| crystal | symmetry | case | theory | remark | result |
|---|---|---|---|---|---|
| Cu2MgRh4S8 | R-3m | hole transport | HSE06+SOC | - | Seebeck coefficient (1e+18 cm⁻³ doping, 900 K) -280 uV/K; Seebeck coefficient (1e+19 cm⁻³ doping, 900 K) 514 uV/K; Seebeck coefficient (1e+20 cm⁻³ doping, 900 K) 428 uV/K; Seebeck coefficient (1e+21 cm⁻³ doping, 900 K) 231 uV/K |
| GaIrMgTi | F-43m | hole transport | HSE06+SOC | - | Seebeck coefficient (1e+18 cm⁻³ doping, 900 K) 783 uV/K; Seebeck coefficient (1e+19 cm⁻³ doping, 900 K) 590 uV/K; Seebeck coefficient (1e+20 cm⁻³ doping, 900 K) 394 uV/K; Seebeck coefficient (1e+21 cm⁻³ doping, 900 K) 217 uV/K |
| rhombohedral BaO3Ti | R3m | hole transport | HSE06+SOC | - | Seebeck coefficient (1e+18 cm⁻³ doping, 900 K) 853 uV/K; Seebeck coefficient (1e+19 cm⁻³ doping, 900 K) 655 uV/K; Seebeck coefficient (1e+20 cm⁻³ doping, 900 K) 457 uV/K; Seebeck coefficient (1e+21 cm⁻³ doping, 900 K) 259 uV/K |
| BaZnPF | P4/nmm | electrons | r2SCAN+SOC | The undoped crystal's own electrons and holes change the coefficient by 10 μV/K or more up to 10¹⁸ per cm³ at 900 K, and the second set's often at heavier doping and lower temperature too. Those values hang on the gap, and on giving electrons and holes the same relaxation time. r2SCAN usually makes a gap too narrow. HSE06 gives these bands a gap of 1.19 eV | Seebeck coefficient (1e+18 cm⁻³ doping, 900 K) -284 uV/K; Seebeck coefficient (1e+19 cm⁻³ doping, 900 K) -310 uV/K; Seebeck coefficient (1e+20 cm⁻³ doping, 900 K) -130 uV/K |
| OSn | Pbcm | mobile electrons | HSE06+SOC | - | Seebeck coefficient (1e+18 cm⁻³ doping, 900 K) -664 uV/K; Seebeck coefficient (1e+19 cm⁻³ doping, 900 K) -466 uV/K; Seebeck coefficient (1e+20 cm⁻³ doping, 900 K) -273 uV/K; Seebeck coefficient (1e+21 cm⁻³ doping, 900 K) -108 uV/K |
| Ba2O7SrTi2 | I4/mmm | hole transport | HSE06+SOC | - | Seebeck coefficient (1e+18 cm⁻³ doping, 900 K) 886 uV/K; Seebeck coefficient (1e+19 cm⁻³ doping, 900 K) 688 uV/K; Seebeck coefficient (1e+20 cm⁻³ doping, 900 K) 490 uV/K; Seebeck coefficient (1e+21 cm⁻³ doping, 900 K) 291 uV/K |
| wolframite-type GaNbO4 | - | hole transport | HSE06+SOC | - | Seebeck coefficient (1e+18 cm⁻³ doping, 900 K) 875 uV/K; Seebeck coefficient (1e+19 cm⁻³ doping, 900 K) 677 uV/K; Seebeck coefficient (1e+20 cm⁻³ doping, 900 K) 479 uV/K; Seebeck coefficient (1e+21 cm⁻³ doping, 900 K) 282 uV/K |
| Ba2P2S6 | P21/c | hole transport | HSE06+SOC | - | Seebeck coefficient (1e+18 cm⁻³ doping, 900 K) 805 uV/K; Seebeck coefficient (1e+19 cm⁻³ doping, 900 K) 606 uV/K; Seebeck coefficient (1e+20 cm⁻³ doping, 900 K) 408 uV/K; Seebeck coefficient (1e+21 cm⁻³ doping, 900 K) 211 uV/K |
| HoO4V | I41/amd | hole transport | r2SCAN+SOC | - | Seebeck coefficient (1e+18 cm⁻³ doping, 900 K) 875 uV/K; Seebeck coefficient (1e+19 cm⁻³ doping, 900 K) 677 uV/K; Seebeck coefficient (1e+20 cm⁻³ doping, 900 K) 479 uV/K; Seebeck coefficient (1e+21 cm⁻³ doping, 900 K) 284 uV/K |
| B2ReTi2 | P4/mbm | hole transport | r2SCAN+SOC | The undoped crystal's own electrons and holes change the coefficient by 10 μV/K or more up to 10²¹ per cm³ at 300 K, up to 10²¹ at 600 K and up to 10²¹ at 900 K, and the second set's often at heavier doping and lower temperature too. Those values hang on the overlap, and on giving electrons and holes the same relaxation time. r2SCAN can close a real gap. HSE06 gives these bands no gap | Seebeck coefficient (1e+18 cm⁻³ doping, 900 K) 11 uV/K; Seebeck coefficient (1e+19 cm⁻³ doping, 900 K) 11 uV/K; Seebeck coefficient (1e+20 cm⁻³ doping, 900 K) 11 uV/K; Seebeck coefficient (1e+21 cm⁻³ doping, 900 K) 13 uV/K |
| AgS3Sn2Te | R-3m | hole transport | HSE06+SOC | - | Seebeck coefficient (1e+18 cm⁻³ doping, 900 K) -79 uV/K; Seebeck coefficient (1e+19 cm⁻³ doping, 900 K) 86 uV/K; Seebeck coefficient (1e+20 cm⁻³ doping, 900 K) 292 uV/K; Seebeck coefficient (1e+21 cm⁻³ doping, 900 K) 111 uV/K |
| Y2Mo4O15 | P21/c | holes | HSE06+SOC | The holes are so heavy that they may hop rather than move in bands, which the calculation assumes | Seebeck coefficient (1e+18 cm⁻³ doping, 900 K) 839 uV/K; Seebeck coefficient (1e+19 cm⁻³ doping, 900 K) 641 uV/K; Seebeck coefficient (1e+20 cm⁻³ doping, 900 K) 443 uV/K; Seebeck coefficient (1e+21 cm⁻³ doping, 900 K) 245 uV/K |